[HSE06] ordered ZrIn0.5Al0.5 (100) surface (space group I4/mmm, no. 139), thickness t = 8.6 Å: density of states within about 0.2 eV of the Fermi level = 0.725 states/eV per atom
[r2SCAN] MgVO3 (space group Cmcm, no. 63), W_{V}, 1 of 8 replaced: net spin moment of the cell = 7 μB, largest spin moment on one atom = 0.866 μB